DFT results

## ordered Ga<sub>0.75</sub>Al<sub>0.25</sub>Sb (P-43m), pressurized to 2 GPa
r2SCAN meta-GGA results
cell length a: 6.077 angstrom
ρ<sub>calc</sub>: 5.351 g/cm^3
nearest-neighbor distance averaged over all atoms: 2.630 angstrom
shortest Al–neighbor distance in the first coordination shell: 2.639 angstrom
longest Al bond length in the first coordination shell: 2.639 angstrom
relative change in volume ΔV/V<sub>0</sub>: -3.411 %

## Lu<sub>2</sub>O<sub>2</sub>Te (P-3m1), biaxial ε<sub>∥</sub> = +1%, (10-10) plane
DFT (PBEsol) results
remark: doubtful: the gap is so narrow that the bands may be crossed or inverted
calculated smallest valence-to-conduction band gap at the same k-point: 0.187 eV

## Ga3AlSb2As2 (Fmm2)
r2SCAN meta-GGA results
m<sub>h</sub>* (harmonic average over directions): 0.110 m0

## HfVSe<sub>2</sub>Te<sub>2</sub> (P-3m1)
r2SCAN+D3(BJ) results
net magnetization: 0.21 μ_B/atom

## magnesium yttrium fluoride (MgY<sub>2</sub>F<sub>8</sub>) (C2/m)
B3LYP results
calculated smallest valence-to-conduction band gap at the same k-point: 9.705 eV

## intermetallic FeGa<sub>2</sub>Al<sub>6</sub> (P-62m)
r2SCAN meta-GGA results
V/N: 15.4 Å^3/atom

## intermetallic CaPtCu<sub>4</sub> (P-6m2)
DFT (PBEsol) results
c<sub>33</sub>: 246.2 GPa
c<sub>44</sub>: 52.01 GPa
unscreened plasma energy averaged over polarisation directions: 4.846 eV
ab-plane unscreened plasma frequency: 4.716 eV
unscreened plasma frequency along c: 5.095 eV
mean ρ<sub>0</sub> × λ over crystal directions: 14.74 10⁻¹⁶ Ω m²

## calcium gallium bismuth oxide (CaGa<sub>2</sub>Bi<sub>2</sub>O<sub>7</sub>) (R32)
r2SCAN meta-GGA results
ρ<sub>calc</sub>: 6.051 g/cm^3
nearest-neighbor distance averaged over all atoms: 1.928 angstrom
cell length a: 5.409 angstrom
c-axis lattice parameter: 23.06 angstrom
average distance from the Bi site to its 3 nearest neighbors: 2.083 angstrom

## Cs<sub>2</sub>SrGe<sub>2</sub>Se<sub>2</sub>S<sub>2</sub> (C2/m)
PET-MAD-S 1.6+D3(BJ) (machine-learned potential) results
remark: without LO-TO splitting
top zone-centre optical mode: 304 cm^-1

## intermetallic TiIrRhPb (I-4m2)
DFT-LDA results
formation enthalpy: -0.36 eV/atom

## magnesium cadmium tin arsenide (MgCdSn<sub>2</sub>As<sub>4</sub>) (I-4)
PBEsol+D3(BJ) results
calculated smallest valence-to-conduction band gap at the same k-point: 0.190 eV

## Ag<sub>2</sub>POF<sub>5</sub> (Imm2)
r2SCAN meta-GGA results
lowest optical phonon frequency at Γ (imaginary shown as negative): -53.19 cm^-1

## LuNbO<sub>4</sub> (lutetium orthoniobate) (F-43m)
r2SCAN meta-GGA results
calculated smallest valence-to-conduction band gap at the same k-point: 5.196 eV

## rubidium lithium iridium chloride (Rb<sub>2</sub>LiIrCl<sub>6</sub>) (I4/m)
HSE06 hybrid DFT results
remark: doubtful
electron effective mass m*: 0.76 m0

## ZrW<sub>2</sub>SSe<sub>5</sub> (Cm)
optB88-vdW results
remark: doubtful
density of states within about 0.2 eV of the Fermi energy: 0.277 states/eV per atom

## GeTl<sub>2</sub>Se<sub>2</sub>O<sub>8</sub> (R-3m)
HSE06 hybrid DFT results
calculated E<sub>gap</sub>: 4.38 eV